Computed values

Formula; Case; Method; Remark; Result
monoclinic ZrO2; complex formed by substitutional Sr on the Zr site and F at an interstitial site (Sr_Zr–F_i), charge -3, atom: F with 3 Zr at 2.23 to 2.80 Å, 8 O at 2.39 to 2.85 Å and 1 Sr at 2.49 Å, part of the defect; PBEsol ΔSCF on r2SCAN geometries; such values missed their lab check, which had only other elements; ΔEB(F 1s) relative to F_O (q = +1) -2.07 eV
bare TiN(100); "F atom (bonded to C, and to Ti of the surface; one of 2 alike) of intact adsorbed CF2, coverage 0.86 per nm²"; PBEsol ΔSCF on r2SCAN+rVV10 geometries; not checked against measurements; F 1s BE shift (after adding the work function of the surface without adsorbates, reference: F attached to C in CF2 vapor) -6.28 eV
bare (110)-oriented tungsten surface; "F atom (in F3W; bonded to W, and to W of the surface; one of 2 alike) of the adsorbed product of the step WF4* → WF3* + F* (earlier: WF6 dissociates at its bond to F, then the fragment gives F to the face), surface coverage 0.88 nm⁻²"; RPBE ΔSCF on r2SCAN+rVV10 geometries; "not checked against measurements; the product may have lower forms"; F 1s BE shift (after adding the work function of the surface without adsorbates, reference: F attached to W in WF6 vapor) -3.82 eV
bare NiAl(110); "F atom (bonded to Ta, and to Al of the surface; one of 2 alike) of intact adsorbed TaF5, coverage 1.08 per nm²"; r2SCAN ΔSCF on r2SCAN+rVV10 geometries; not checked against measurements; "ΔEB(F 1s) + Φ(adsorbate-free surface), relative to the average over 5 F bonded to Ta in gaseous TaF5 -3.24 eV; initial-state part of the F 1s shift (relative to F bonded to Ta in gaseous TaF5, a mean over 5 such atoms, after adding the adsorbate-free surface's work function) -0.66 eV; final-state (screening) part of the F 1s shift (relative to F bonded to Ta in gaseous TaF5, a mean over 5 such atoms, after adding the adsorbate-free surface's work function) -2.58 eV"